{"compound": "cubic BN (F-43m) doped with Ge on 6.25% of the B sites (5.3×10²¹ cm⁻³)", "system": "periodic array of neutral dopants, at the undoped r2SCAN lattice, no spin-orbit coupling", "method": "r²SCAN", "remark": "the same calculation in HSE06 missed its lab check", "optical effective mass m*_opt from rigidly filling the undoped host's conduction band with as many electrons [m0]": 0.481, "rigid-band unscreened plasma energy of the pristine host at equal electron density [eV]": 3.90}
{"compound": "AlAs (F-43m) at a substitutional Si doping level of 6.8×10²⁰ cm⁻³ (As-site dopant fraction x = 3.12%)", "system": "periodic array of neutral dopants, at the undoped r2SCAN lattice, no spin-orbit coupling", "method": "LAK on r²SCAN geometries", "remark": "the same calculation in HSE06 missed its lab check", "conductivity effective mass of the undoped host with the same number of holes in the rigid-band model [m0]": 0.568, "unscreened plasmon energy of the undoped host at matched hole density in the rigid-band approximation (RBA) [eV]": 1.29}
{"compound": "GaP (F-43m) with Te on 1.56% of the P sites (3.9×10²⁰ cm⁻³)", "system": "periodic array of neutral dopants, at the undoped r2SCAN lattice, no spin-orbit coupling", "method": "TASK on r²SCAN geometries", "remark": "the same calculation in HSE06 missed its lab check", "optical effective mass m*_opt from rigidly filling the undoped host's conduction band with as many electrons [m0]": 0.356, "rigid-band unscreened plasma energy of the pristine host at equal electron density [eV]": 1.22}
{"compound": "cubic SrTiO3 (Pm-3m) doped with F on 4.17% of the O sites (2.1×10²¹ cm⁻³)", "system": "periodic array of neutral dopants, at the undoped r2SCAN lattice, no spin-orbit coupling", "method": "LAK on r²SCAN geometries", "remark": "the same calculation in HSE06 missed its lab check; forms that distort the whole host were lower", "optical effective mass m*_opt from rigidly filling the undoped host's conduction band with as many electrons [m0]": 0.818, "rigid-band unscreened plasma energy of the pristine host at equal electron density [eV]": 1.88}
{"compound": "Cd-doped InAlP2 (P-4m2, 1.4×10²¹ cm⁻³, 12.5% of In sites substituted)", "system": "ordered alloy, periodic array of neutral dopants, at the undoped r2SCAN lattice, no spin-orbit coupling", "method": "TASK on r²SCAN geometries", "remark": "the same calculation in HSE06 missed its lab check", "conductivity effective mass of the undoped host with the same number of holes in the rigid-band model [m0]": 0.676, "unscreened plasmon energy of the undoped host at matched hole density in the rigid-band approximation (RBA) [eV]": 1.67}
{"compound": "Si-doped BP (F-43m, 6.25% of B sites substituted, 2.7×10²¹ cm⁻³)", "system": "periodic array of neutral dopants, at the undoped r2SCAN lattice, no spin-orbit coupling", "method": "HSE06 on r²SCAN geometries", "remark": "this method missed its lab check", "optical effective mass m*_opt from rigidly filling the undoped host's conduction band with as many electrons [m0]": 0.433, "rigid-band unscreened plasma energy of the pristine host at equal electron density [eV]": 2.92}
{"compound": "cubic SrTiO3 (Pm-3m) doped with Nb on 6.25% of the Ti sites (1.0×10²¹ cm⁻³)", "system": "periodic array of neutral dopants, at the undoped r2SCAN lattice, no spin-orbit coupling", "method": "LAK on r²SCAN geometries", "remark": "the same calculation in HSE06 missed its lab check; forms that distort the whole host were lower", "optical effective mass m*_opt from rigidly filling the undoped host's conduction band with as many electrons [m0]": 0.769, "rigid-band unscreened plasma energy of the pristine host at equal electron density [eV]": 1.37}
{"compound": "Si_Ga-substituted α-Ga2O3 (R-3c) at an Si fraction of 1.56% on the Ga site, 6.5×10²⁰ cm⁻³", "system": "periodic array of neutral dopants, at the undoped r2SCAN lattice, no spin-orbit coupling", "method": "r²SCAN", "remark": "the same calculation in HSE06 missed its lab check", "optical effective mass m*_opt from rigidly filling the undoped host's conduction band with as many electrons [m0]": 0.374, "rigid-band unscreened plasma energy of the pristine host at equal electron density [eV]": 1.55}
{"compound": "SiGe (F-43m) at a substitutional Be doping level of 3.7×10²⁰ cm⁻³ (Si-site dopant fraction x = 1.56%)", "system": "ordered alloy, periodic array of neutral dopants, at the undoped r2SCAN lattice, no spin-orbit coupling", "method": "LAK on r²SCAN geometries", "remark": "the same calculation in HSE06 missed its lab check", "conductivity effective mass of the undoped host with the same number of holes in the rigid-band model [m0]": 0.334, "unscreened plasmon energy of the undoped host at matched hole density in the rigid-band approximation (RBA) [eV]": 1.74}
{"compound": "2H-MoS2 (P63/mmc) with a substitutional Sb_S density of 7.7×10²⁰ cm⁻³ (2.08% of the S sublattice)", "system": "bulk layered crystal, periodic array of neutral dopants, at the undoped r2SCAN+rVV10 lattice, no spin-orbit coupling", "method": "TASK on r²SCAN+rVV10 geometries", "remark": "the same calculation in HSE06 missed its lab check", "conductivity effective mass of the undoped host with the same number of holes in the rigid-band model [m0]": 0.821, "unscreened plasmon energy of the undoped host at matched hole density in the rigid-band approximation (RBA) [eV]": 1.14}
{"compound": "2H-MoS2 (P63/mmc) with a substitutional As_S density of 5.8×10²⁰ cm⁻³ (1.56% of the S sublattice)", "system": "bulk layered crystal, periodic array of neutral dopants, at the undoped r2SCAN+rVV10 lattice, no spin-orbit coupling", "method": "LAK on r²SCAN+rVV10 geometries", "remark": "the same calculation in HSE06 missed its lab check", "conductivity effective mass of the undoped host with the same number of holes in the rigid-band model [m0]": 0.836, "unscreened plasmon energy of the undoped host at matched hole density in the rigid-band approximation (RBA) [eV]": 0.975}
{"compound": "AlP (F-43m) at a substitutional Sn doping level of 3.8×10²⁰ cm⁻³ (Al-site dopant fraction x = 1.56%)", "system": "periodic array of neutral dopants, at the undoped r2SCAN lattice, no spin-orbit coupling", "method": "LAK on r²SCAN geometries", "remark": "the same calculation in HSE06 missed its lab check", "optical effective mass m*_opt from rigidly filling the undoped host's conduction band with as many electrons [m0]": 0.419, "rigid-band unscreened plasma energy of the pristine host at equal electron density [eV]": 1.12}
{"compound": "InAlP2 (P-4m2) with 1.56% C substitution for P (3.4×10²⁰ cm⁻³)", "system": "ordered alloy, periodic array of neutral dopants, at the undoped r2SCAN lattice, no spin-orbit coupling", "method": "LAK on r²SCAN geometries", "remark": "the same calculation in HSE06 missed its lab check", "conductivity effective mass of the undoped host with the same number of holes in the rigid-band model [m0]": 0.636, "unscreened plasmon energy of the undoped host at matched hole density in the rigid-band approximation (RBA) [eV]": 0.859}
{"compound": "diamond (Fd-3m) with Sb_C defects at a concentration of 2.8×10²¹ cm⁻³ (site fraction 1.56%)", "system": "periodic array of neutral dopants, at the undoped r2SCAN lattice, no spin-orbit coupling", "method": "HSE06 on r²SCAN geometries", "remark": "this method missed its lab check", "optical effective mass m*_opt from rigidly filling the undoped host's conduction band with as many electrons [m0]": 0.425, "rigid-band unscreened plasma energy of the pristine host at equal electron density [eV]": 3.00}
{"compound": "BAs (F-43m) with Te on 3.12% of the As sites (1.1×10²¹ cm⁻³)", "system": "periodic array of neutral dopants, at the undoped r2SCAN lattice, no spin-orbit coupling", "method": "LAK on r²SCAN geometries", "remark": "the same calculation in HSE06 missed its lab check", "optical effective mass m*_opt from rigidly filling the undoped host's conduction band with as many electrons [m0]": 0.376, "rigid-band unscreened plasma energy of the pristine host at equal electron density [eV]": 2.04}
{"compound": "Ge-doped BP (F-43m, 3.12% of P sites substituted, 1.3×10²¹ cm⁻³)", "system": "periodic array of neutral dopants, at the undoped r2SCAN lattice, no spin-orbit coupling", "method": "LAK on r²SCAN geometries", "remark": "the same calculation in HSE06 missed its lab check", "conductivity effective mass of the undoped host with the same number of holes in the rigid-band model [m0]": 0.419, "unscreened plasmon energy of the undoped host at matched hole density in the rigid-band approximation (RBA) [eV]": 2.10}
{"compound": "InAlP2:Be (P-4m2, [Be] = 6.8×10²⁰ cm⁻³, 6.25% of In sites)", "system": "ordered alloy, periodic array of neutral dopants, at the undoped r2SCAN lattice, no spin-orbit coupling", "method": "HSE06 on r²SCAN geometries", "remark": "this method missed its lab check", "conductivity effective mass of the undoped host with the same number of holes in the rigid-band model [m0]": 0.637, "unscreened plasmon energy of the undoped host at matched hole density in the rigid-band approximation (RBA) [eV]": 1.21}
{"compound": "antimony-doped TiO2 in the anatase (I41/amd) structure (Sb on 6.25% of Ti sites, 1.8×10²¹ Sb atoms per cm³)", "system": "periodic array of neutral dopants, at the undoped r2SCAN lattice, no spin-orbit coupling", "method": "TASK on r²SCAN geometries", "remark": "the same calculation in HSE06 missed its lab check", "optical effective mass m*_opt from rigidly filling the undoped host's conduction band with as many electrons [m0]": 1.13, "rigid-band unscreened plasma energy of the pristine host at equal electron density [eV]": 1.50}
{"compound": "α-Ga2O3 (R-3c) with Si on 6.25% of the Ga sites (2.6×10²¹ cm⁻³)", "system": "periodic array of neutral dopants, at the undoped r2SCAN lattice, no spin-orbit coupling", "method": "TASK on r²SCAN geometries", "remark": "the same calculation in HSE06 missed its lab check", "optical effective mass m*_opt from rigidly filling the undoped host's conduction band with as many electrons [m0]": 0.539, "rigid-band unscreened plasma energy of the pristine host at equal electron density [eV]": 2.57}
{"compound": "SiGe (F-43m) with Mg on 3.12% of the Si sites (7.3×10²⁰ cm⁻³)", "system": "ordered alloy, periodic array of neutral dopants, at the undoped r2SCAN lattice, no spin-orbit coupling", "method": "r²SCAN", "remark": "the same calculation in HSE06 missed its lab check", "conductivity effective mass of the undoped host with the same number of holes in the rigid-band model [m0]": 0.347, "unscreened plasmon energy of the undoped host at matched hole density in the rigid-band approximation (RBA) [eV]": 2.41}